| Crystal | Symmetry | Theory | Result |
|---|---|---|---|
| Sc2ZnIn3 | Fmmm | DFT-r2SCAN | nearest neighbours (Zn–In) 2.62 Å; nearest neighbours (Sc–In) 3.14 Å |
| Ca<sub>3</sub>La<sub>2</sub>Pd<sub>2</sub> | C2/m | DFT-r2SCAN | nearest neighbours (La–Pd) 2.87 Å; nearest neighbours (Ca–Pd) 3.03 Å |
| EuKO<sub>2</sub> | P6<sub>3</sub>/mmc | DFT-r2SCAN | nearest neighbours (Eu–O) 2.36 Å; nearest neighbours (K–O) 2.82 Å |
| GaHfZn | P-6m2 | DFT-r2SCAN | nearest neighbours (Zn–Ga) 2.46 Å; nearest neighbours (Hf–Zn) 2.92 Å |
| Ho<sub>2</sub>Pb<sub>3</sub>S<sub>12</sub>Sn<sub>3</sub> | Pmc2<sub>1</sub> | DFT-r2SCAN | nearest neighbours (Sn–S) 2.44 Å; nearest neighbours (Ho–S) 2.76 Å; nearest neighbours (Pb–S) 2.90 Å |
| AlCCo<sub>2</sub>Mn | P4/mmm | DFT-r2SCAN | nearest neighbours (Co–C) 1.88 Å; nearest neighbours (Mn–C) 1.88 Å; nearest neighbours (Mn–Al) 2.66 Å |
| IrMg<sub>3</sub>Zn<sub>2</sub> | P2/m | DFT-r2SCAN | nearest neighbours (Mg–Ir) 2.70 Å; nearest neighbours (Mg–Zn) 2.71 Å |
| IMg<sub>3</sub>O<sub>6</sub> | R-3 | DFT-r2SCAN | nearest neighbours (I–O) 1.88 Å; nearest neighbours (Mg–O) 2.01 Å |
| Ge<sub>2</sub>MnPd<sub>7</sub> | I4/mmm | DFT-r2SCAN | nearest neighbours (Pd–Ge) 2.47 Å; nearest neighbours (Mn–Pd) 2.79 Å; nearest neighbours (Pd–Pd) 2.79 Å |
| Ca<sub>2</sub>CuNi<sub>3</sub>Sb<sub>4</sub> | P-4m2 | DFT-r2SCAN | nearest neighbours (Ni–Sb) 2.49 Å; nearest neighbours (Cu–Sb) 2.60 Å; nearest neighbours (Ca–Sb) 3.31 Å |
| Cl<sub>2</sub>KO<sub>4</sub>Sb<sub>3</sub> | Amm2 | DFT-r2SCAN | nearest neighbours (Sb–O) 2.09 Å; nearest neighbours (K–O) 2.74 Å; nearest neighbours (K–Cl) 3.06 Å |
| BaCu<sub>2</sub>Te<sub>2</sub> | Pnma | r²SCAN+rVV10 | nearest neighbours (Cu–Te) 2.59 Å; nearest neighbours (Ba–Te) 3.39 Å |
| AgAuF<sub>6</sub>K<sub>2</sub> | I4/mmm | DFT-r2SCAN | nearest neighbours (Au–F) 1.99 Å; nearest neighbours (Ag–F) 2.14 Å; nearest neighbours (K–F) 3.05 Å |
| P<sub>2</sub>RuV | Pmc2<sub>1</sub> | DFT-r2SCAN | nearest neighbours (Ru–P) 2.34 Å; nearest neighbours (V–P) 2.36 Å |
| ordered Zn<sub>2</sub>Ga<sub>2.5</sub>Al<sub>0.5</sub> | P-1 | DFT-r2SCAN | nearest neighbours (Ga–Ga) 2.48 Å; nearest neighbours (Zn–Ga) 2.53 Å; nearest neighbours (Zn–Al) 2.54 Å |
| Pt<sub>9</sub>RhSn<sub>2</sub> | P4/mmm | DFT-r2SCAN | nearest neighbours (Pt–Pt) 2.78 Å; nearest neighbours (Rh–Pt) 2.78 Å; nearest neighbours (Pt–Sn) 2.82 Å |